Calculated properties

Ti2FePd9 in P4/mmm, Nb substituting for Ti, 1 in 8 by r2SCAN -> N(E) within ~0.4 eV of EF 0.438 states/eV per atom, spin polarisation near the Fermi level -20.70 %, cell spin magnetic moment 18.25 μB, largest on-site spin moment 3.671 μB
laitakarite (Bi₄Se₃) in R3̄m, rhombohedral, Se-site Te (3-fold site), sublattice concentration 1/12 by rVV10 -> ΔE_sub 0.3 eV